Computed values

Task: estimate the r2SCAN+rVV10 result for TiWO4 (space group C2/m).
Answer: formation enthalpy -2.74 eV per atom

Task: estimate the DFT (r2SCAN) result for HfRuP (space group P-62m).
Answer: formation enthalpy -1.15 eV per atom

Task: estimate the DFT (r2SCAN) result for Li4MoO5 (space group P-1).
Answer: formation enthalpy -2.29 eV per atom

Task: estimate the DFT (r2SCAN) result for Nb<sub>6</sub>InSi (space group Pmna).
Answer: formation enthalpy -0.23 eV per atom

Task: estimate the DFT (r2SCAN) result for Ac<sub>8</sub>Sn<sub>4</sub>O<sub>3</sub> (space group Pmm2).
Answer: formation enthalpy -1.72 eV per atom

Task: estimate the DFT (r2SCAN) result for Gd<sub>2</sub>Fe<sub>3</sub>Ni<sub>7</sub> (space group P2/m).
Answer: formation enthalpy -0.23 eV per atom

Task: estimate the DFT (r2SCAN) result for Nb7N8 (space group Fm-3m).
Answer: formation enthalpy -1.15 eV per atom

Q: What does rev-vdW-DF2 give for Mg<sub>3</sub>B<sub>2</sub>O<sub>2</sub> (space group P-3m1)?
A: The formation enthalpy is -1.70 eV per atom.

Q: What does r2SCAN+rVV10 give for CsZnSb (space group I4/mmm)?
A: The formation enthalpy is -0.28 eV per atom.

Q: What does r2SCAN0 give for Rb<sub>2</sub>PtF<sub>6</sub> (rubidium hexafluoroplatinate(IV)) (space group P-3m1)?
A: The formation enthalpy is -2.46 eV per atom.

Task: estimate the DFT (r2SCAN) result for MnV<sub>4</sub>S<sub>8</sub> (space group F-43m).
Answer: formation enthalpy -1.15 eV per atom

Q: What does r2SCAN+rVV10 give for AgScS<sub>2</sub> (space group P-3m1)?
A: The formation enthalpy is -1.44 eV per atom.

Task: estimate the r2SCAN+rVV10 result for (PH<sub>4</sub>)Cl·3HF (space group R3).
Answer: formation enthalpy -0.95 eV per atom

Q: What does DFT (r2SCAN) give for BeGe<sub>2</sub>Si<sub>3</sub>As<sub>2</sub> (space group P-4m2)?
A: The formation enthalpy is -0.12 eV per atom.

Task: estimate the HSE06+D3 result for Ag<sub>2</sub>ZnGeTe<sub>4</sub> (space group I-4).
Answer: formation enthalpy -0.18 eV per atom

Task: estimate the DFT (r2SCAN) result for Sb2P3N7 (space group C2/c).
Answer: formation enthalpy -0.21 eV per atom

Task: estimate the r2SCANh result for SrCu<sub>2</sub>O<sub>4</sub> (space group I4<sub>1</sub>/a).
Answer: formation enthalpy -1.42 eV per atom

Task: estimate the r2SCANh result for Ag3AsS4 (space group Pmn21).
Answer: formation enthalpy -0.18 eV per atom

Task: estimate the r2SCAN+rVV10 result for Bi<sub>2</sub>GaAsTe<sub>6</sub> (space group R3).
Answer: formation enthalpy -0.21 eV per atom

Task: estimate the DFT (r2SCAN) result for LiAu7 (space group Fm-3m).
Answer: formation enthalpy -0.17 eV per atom

Task: estimate the DFT (r2SCAN) result for TlPb<sub>2</sub>LaSnSe<sub>4</sub>S (space group R3m).
Answer: formation enthalpy -1.02 eV per atom

Task: estimate the DFT-PBEsol result for SrPbZnWO6 (space group I-4).
Answer: formation enthalpy -2.10 eV per atom

Q: What does hybrid DFT (HSE06) give for ZnSnN<sub>2</sub> (zinc tin nitride) (space group P-4m2)?
A: The formation enthalpy is 0.04 eV per atom.

Q: What does r2SCAN+rVV10 give for Cu<sub>3</sub>GeS<sub>4</sub> (space group I-42m)?
A: The formation enthalpy is -0.43 eV per atom.